Q: What does HSE06 hybrid DFT give for ordered Hf₁.₇₅Ti₁.₂₅N₄ in Pm, monoclinic (remark: doubtful: the cell and its end members may not have kept one structure)?
A: The energy of mixing from Hf3N4 and Ti3N4 in the Pnma structure is 31.25 meV/atom.